First-principles data

Q: What does r²SCAN + spin-orbit coupling give for VPdAsO in P4/nmm?
A: The m_L(V) with spins along the c direction is -0.030 Bohr magnetons, the m_L(As) with spins along the c direction is 0.002 Bohr magnetons, the μ_orb of V (spins ∥ a) is -0.032 Bohr magnetons and the μ_orb of As (spins ∥ a) is -0.001 Bohr magnetons.